GGA-PBEsol run on PtNiGeSi(010) slab in Pmn2_1, 10.8 Å thick film finished: DOS at EF = 0.342 states/eV per atom
r²SCAN run on NbSiC2, (11-20) film, about 8 Å thick, with Ta for the outermost Nb finished: DOS at EF = 0.249 states/eV per atom
RPBE run on W(111) slab, 10.1 Å thick film finished: DOS at EF = 0.654 states/eV per atom
PBE+D3(BJ) run on CdI2-type PtSe2 finished: DOS at EF = 0.286 states/eV per atom, average band velocity magnitude at EF = 4.084 10⁵ m/s
optB88-vdW run on TaS2 in R-3m, two-dimensional structure, 5-layer stack finished: DOS at EF = 0.496 states/eV per atom
GGA-PBE run on Fe2CoMn in P4/mmm finished: DOS at EF = 1.010 states/eV per atom, average band velocity magnitude at EF = 2.146 10⁵ m/s, spin polarization near EF = 8.92 %, largest on-site spin moment = 2.307 Bohr magnetons
PBE+D3(BJ) run on SbGaSe2Te in R3m, two-dimensional structure, 2-layer stack finished: DOS at EF = 0.158 states/eV per atom
GGA-PBE run on Ni(001) slab, 21.1 Å thick film (remark: doubtful) finished: DOS at EF = 1.753 states/eV per atom
GGA-PBE run on In3AsP2 in P4mm finished: DOS at EF = 0.370 states/eV per atom
GGA-PBE run on Mn2GaAl(110) slab in Pmmm, 6.5 Å thick film finished: DOS at EF = 0.723 states/eV per atom, spin polarization near EF = -34.53 %, largest on-site spin moment = 2.919 Bohr magnetons
GGA-PBEsol run on Ag finished: DOS at EF = 0.264 states/eV per atom, average band velocity magnitude at EF = 14.22 10⁵ m/s
r²SCAN run on Ni2GeSi in P21/m, (001) surface, 5.8 Å film (remark: doubtful) finished: DOS at EF = 0.555 states/eV per atom
r²SCAN run on FeTi2S2Se2(001) slab in C2/m, 10.5 Å thick film (remark: doubtful) finished: DOS at EF = 0.541 states/eV per atom
GGA-PBE run on NiS(001) slab in Fm-3m, 11.6 Å thick film finished: DOS at EF = 0.918 states/eV per atom
vdW-DF run on Co, (111) film, about 10 Å thick finished: DOS at EF = 1.392 states/eV per atom, spin polarization near EF = -80.57 %, largest on-site spin moment = 1.669 Bohr magnetons
r²SCAN+SOC run on ScTaRu2 in Fm-3m finished: DOS at EF = 0.099 states/eV per atom
revPBE+D3(BJ) run on BaSnGe2(001) slab in Cmcm, 5.2 Å thick film (remark: doubtful) finished: DOS at EF = 0.596 states/eV per atom
GGA-PBE run on LuZrAu4 in C2/m finished: DOS at EF = 0.246 states/eV per atom
LDA run on Ti3Ag(111) slab in Pm-3m, 9.3 Å thick film finished: DOS at EF = 1.927 states/eV per atom
GGA-PBE run on WC-type MoN in P-6m2, (11-20) surface, 7.2 Å film (remark: doubtful) finished: DOS at EF = 0.764 states/eV per atom
GGA-PBEsol run on Ta5Nb(100) slab in P2/m, 11.3 Å thick film finished: DOS at EF = 1.120 states/eV per atom
GGA-PBE run on CuNi2I6 in C2/m (remark: not the ground state) finished: DOS at EF = 0.732 states/eV per atom, spin polarization near EF = 58.35 %, largest on-site spin moment = 1.108 Bohr magnetons
rev-vdW-DF2 run on HfSeTe in P3m1, sheet, 2 layers finished: DOS at EF = 0.247 states/eV per atom
LDA run on WMoTe4 in Pmn2_1, two-dimensional structure, 4-layer stack finished: DOS at EF = 0.204 states/eV per atom